Simulation summary

HSE06 gives an O vacancy with added H near the interface of amorphous Al2O3 on bixbyite In2O3(001) (4.7 Å into the bixbyite In2O3 from interface 1) (remark: one site in one model; shallow levels aren't counted; the passivant doesn't stay bonded at the defect; its depth differs with its charge) a stable charge with the Fermi level at the VBM of bixbyite In2O3 of 3 e and a stable charge with the Fermi level at the CBM of bixbyite In2O3 of 1 e.